Computed values

Formula & Symmetry & System & experiment & Method & Remark & Result \\
\hline
(11-20) rhombohedral Y$_{2}$Ni$_{2}$SiTe surface & R3m & 8.6 Å thick film & - & DFT-HSE06 & - & ionization potential (IP) 3.2 eV \\
trigonal Te & P3121 & (0001) surface, 11.9 Å film & - & DFT (LDA) & - & surface energy γ 0.4 J/m2 \\
(11-20) trigonal Si$_{2}$CGe surface & P3m1 & 3.4 Å thick film & - & WC & - & density of states within about 0.2 eV of the Fermi energy 0.131 states/eV per atom \\
GeSSe & P-3m1 & neutral Se vacancy, 54-atom cell, from the pure elements & - & r²SCAN+D3(BJ) & - & formation energy 0.6 eV \\
hexagonal NaIn$_{2}$ & P6/mmm & neutral sodium-site vacancy, 36-atom simulation cell & - & DFT-r2SCAN & - & density of states within about 0.4 eV of the Fermi energy 0.386 states/eV per atom \\
(110) cubic gallium(III) nitride surface & - & 11.2 Å thick film & GaN (P63mc): ionisation energy 7.5 eV (p-type; sum of electron affinity and band gap) & DFT-PBEsol & - & ionization potential (IP) 5.8 eV \\
fluorite-type cobalt disilicide & Fm-3m & - & - & DFT-r2SCAN & - & density of states within about 0.2 eV of the Fermi energy 0.321 states/eV per atom; ⟨v$_{F}$⟩ 7.902 10⁵ m/s \\
cubic Y$_{3}$Th & Pm-3m & - & - & DFT-r2SCAN & - & density of states within about 0.4 eV of the Fermi energy 1.433 states/eV per atom; Voigt–Reuss–Hill shear modulus 22.23 GPa; E$_{VRH}$ 56.45 GPa; alloy formation energy referenced to the Fm-3m phases of thorium and yttrium 10.88 meV atom⁻¹; longitudinal sound velocity v$_{l}$ (polycrystalline) 3.335 km s⁻¹ \\
trigonal Ga$_{4}$Te$_{2}$SeS & P3m1 & mercury-on-gallium substitution (site 3 of 4), 25% Hg-doped & - & PBE+D3(BJ) & - & theoretical highest occupied to lowest unoccupied eigenvalue gap 0.000 eV \\
trigonal HfSTe & P3m1 & - & - & PBE+D3(BJ) & - & density of states within about 0.2 eV of the Fermi energy 0.222 states/eV per atom; ⟨v$_{F}$⟩ 3.879 10⁵ m/s \\
(11-20) WC-type molybdenum mononitride surface & - & 4.3 Å thick film & - & DFT-PBE & - & density of states within about 0.2 eV of the Fermi energy 0.746 states/eV per atom \\
monoclinic Ge$_{3}$Si$_{3}$N$_{8}$ & Pm & neutral silicon-site vacancy (site 3 of 3), 28-atom cell, chemical potentials of the pure elements & - & DFT-PBEsol & doubtful: the run may have ended in a false, metastable or unconverged electronic or spin state & formation energy 11.7 eV \\
tetragonal PbCaTa$_{2}$O$_{6}$ & I-42m & - & - & DFT-PBE & - & lattice parameter along the a axis 5.684 Å; c lattice constant 8.162 Å \\
Tl3Cl2I & P-6m2 & (11-20) surface, 9.2 Å film & - & DFT-PBE & - & nearest-neighbor distance averaged over all atoms 3.074 Å; film thickness (nucleus to nucleus) 7.102 Å; smallest interatomic separation 2.966 Å \\
nitratine (sodium nitrate) & R-3c & germanium-on-nitrogen substitution, 25% Ge-doped & - & DFT-r2SCAN & - & M$_{tot}$ per cell 1 Bohr magnetons; highest spin moment of any atom 0.301 Bohr magnetons \\
(001) B20 cobalt monogermanide surface & P2$_{1}$3 & 9.3 Å thick film & - & PET-OMat-S (machine-learned potential) & - & surface energy γ 1.3 J/m2 \\